Computed values

HSE06 hybrid DFT run on Ba3Au2Ge4 (barium gold germanide), thin (001)-oriented layer, slab thickness of about 9 Å, indexed in the ordered cell, Ba atoms nearest the surface replaced with La finished: density of states within about 0.2 eV of the Fermi level = 0.577 states/eV per atom
DFT (PBEsol) run on Mg7Zn2Al2 [C2/m], (010) surface, 8.2 Å film (remark: doubtful) finished: density of states within about 0.2 eV of the Fermi level = 0.408 states/eV per atom